First-principles data

Compound & Symmetry & Method & Result \\
\hline
Sc$_2$Zn$_3$Ga$_2$ & C2/m, #12 & r2SCAN & magnitude of C$_Q$(Ga) 23.5 MHz; highest Ga NQR frequency 12.9 MHz \\
Ba$_2$OsO$_5$(OH) & Cm, #8 & r2SCAN & magnitude of C$_Q$(H) 0.278 MHz; highest H NQR frequency 0.210 MHz \\
CoPdSb$_4$ & P2/m, #10 & r2SCAN & magnitude of C$_Q$(Pd) 62.9 MHz; highest Pd NQR frequency 16.6 MHz \\
Hf$_2$Zr$_2$Pd & C2/m, #12 & r2SCAN & magnitude of C$_Q$(Zr) 16.8 MHz; highest Zr NQR frequency 4.62 MHz; electric field gradient V$_{zz}$ at Pd 4.91 ×10²¹ V/m²; EFG asymmetry (Pd) 0.23; magnitude of C$_Q$(Pd) 78.4 MHz; highest Pd NQR frequency 23.3 MHz \\
BaGdAuSe3 & Cmcm & r2SCAN+rVV10 & magnitude of C$_Q$(Gd) 161 MHz; highest Gd NQR frequency 83.6 MHz \\
Ni$_6$PdPt$_{12}$ & R$\bar{3}$, #148 & r2SCAN & magnitude of C$_Q$(Pd) 17.6 MHz; highest Pd NQR frequency 5.28 MHz \\
RbSrMnBr$_5$ & C2/c, #15 & r2SCAN+U+rVV10 & magnitude of C$_Q$(Sr) 42.7 MHz; highest Sr NQR frequency 7.11 MHz; electric field gradient V$_{zz}$ at Mn -1.43 ×10²¹ V/m²; EFG asymmetry (Mn) 0.98; magnitude of C$_Q$(Mn) 11.4 MHz; highest Mn NQR frequency 3.03 MHz \\
RbCoNbSe$_3$ & P2$_1$/m, #11 & r2SCAN & magnitude of C$_Q$(Co) 49.3 MHz; highest Co NQR frequency 9.72 MHz; electric field gradient V$_{zz}$ at Nb -6.67 ×10²¹ V/m²; EFG asymmetry (Nb) 0.24; magnitude of C$_Q$(Nb) 51.6 MHz; highest Nb NQR frequency 8.56 MHz \\
CsRbGeSe$_3$ & C2/m, #12 & r2SCAN+rVV10 & magnitude of C$_Q$(Rb) 8.70 MHz; highest Rb NQR frequency 4.46 MHz; electric field gradient V$_{zz}$ at Ge -8.22 ×10²¹ V/m²; EFG asymmetry (Ge) 0.76; magnitude of C$_Q$(Ge) 39.0 MHz; highest Ge NQR frequency 6.18 MHz \\
BaLaNpO$_6$ & P$\bar{3}$1c, #163 & r2SCAN & magnitude of C$_Q$(La) 94.5 MHz; highest La NQR frequency 20.3 MHz; electric field gradient V$_{zz}$ at Np 32.6 ×10²¹ V/m²; EFG asymmetry (Np) 0.00; electric field gradient V$_{zz}$ at O 2.84 ×10²¹ V/m²; EFG asymmetry (O) 0.29 \\
VW$_3$Cr$_2$ & P4/mmm, #123 & r2SCAN & magnitude of C$_Q$(Cr) 2.31 MHz; highest Cr NQR frequency 1.16 MHz \\
Y$_2$InBi & Cmcm, #63 & r2SCAN+rVV10 & magnitude of C$_Q$(Bi) 100 MHz; highest Bi NQR frequency 16.6 MHz \\
ScRuB$_4$ & Pbam, #55 & r2SCAN & magnitude of C$_Q$(Ru) 40.8 MHz; highest Ru NQR frequency 11.3 MHz \\
Nb$_5$Ga$_2$Sb & I4/mcm, #140 & r2SCAN & magnitude of C$_Q$(Sb) 99.5 MHz; highest Sb NQR frequency 29.8 MHz \\
La$_2$Pd$_4$InSn$_3$ & P$\bar{4}$m2, #115 & r2SCAN & magnitude of C$_Q$(In) 112 MHz; highest In NQR frequency 18.6 MHz \\
BaGaSb$_3$ & Cc, #9 & r2SCAN+rVV10 & magnitude of C$_Q$(Ga) 13.7 MHz; highest Ga NQR frequency 7.68 MHz \\
Zr$_3$Ni$_2$IrZn$_3$ & P$\bar{6}$2m, #189 & r2SCAN & magnitude of C$_Q$(Ni) 26.4 MHz; highest Ni NQR frequency 13.2 MHz; electric field gradient V$_{zz}$ at Zn 2.77 ×10²¹ V/m²; EFG asymmetry (Zn) 0.35; magnitude of C$_Q$(Zn) 8.18 MHz; highest Zn NQR frequency 2.40 MHz \\
KNaPdF$_6$ & P312, #149 & r2SCAN & magnitude of C$_Q$(Na) 2.04 MHz; highest Na NQR frequency 1.02 MHz; electric field gradient V$_{zz}$ at F 21.5 ×10²¹ V/m²; EFG asymmetry (F) 0.07 \\
Zr$_3$Ni$_2$In$_3$ & P$\bar{6}$2m, #189 & r2SCAN & magnitude of C$_Q$(Ni) 5.57 MHz; highest Ni NQR frequency 2.78 MHz; electric field gradient V$_{zz}$ at In -8.66 ×10²¹ V/m²; EFG asymmetry (In) 0.46; magnitude of C$_Q$(In) 162 MHz; highest In NQR frequency 26.5 MHz \\
TlVAsI6 & P312 & r2SCAN+U+rVV10 & magnitude of C$_Q$(I) 663 MHz; highest I NQR frequency 178 MHz \\
BaMgIn$_2$Ga$_2$ & P$\bar{3}$m1, #164 & r2SCAN & magnitude of C$_Q$(Mg) 0.586 MHz; highest Mg NQR frequency 0.176 MHz; electric field gradient V$_{zz}$ at In 5.21 ×10²¹ V/m²; EFG asymmetry (In) 0.00; magnitude of C$_Q$(In) 97.3 MHz; highest In NQR frequency 16.2 MHz \\
Cu2Au6Ge & C2/m & r2SCAN & magnitude of C$_Q$(Ge) 20.9 MHz; highest Ge NQR frequency 3.44 MHz \\
CaMg$_4$Zn & Pmma, #51 & r2SCAN & magnitude of C$_Q$(Zn) 3.28 MHz; highest Zn NQR frequency 0.901 MHz \\
La$_2$Pd$_5$Ga & I4mm, #107 & r2SCAN & magnitude of C$_Q$(Ga) 49.1 MHz; highest Ga NQR frequency 24.6 MHz \\